[r2SCAN] Si, C_Si–Cl_i center, charge +1, C1 symmetry, local vibrational mode: the highest of 3, mainly a stretch of Si-C: harmonic vibrational frequency shift on substituting ¹³C for the defect's ¹²C = -20.7 1/cm, Δω_harm (²⁸Si→³⁰Si, one Si at 1.93 Å from defect C) = -3.6 1/cm
[r2SCAN] 4H-SiC, Ti_Si–C_i center, 4H polytype, charge +2, Cs symmetry, local vibrational mode: the 2nd highest of 2, mainly a stretch of Si-C, in a phonon gap (remark: its lab check passed, but had no case like this): harmonic vibrational frequency shift on substituting ¹³C for the defect's ¹²C = -8.5 1/cm, Δω_harm (²⁸Si→³⁰Si, one Si at 1.88 Å from defect C) = -4.4 1/cm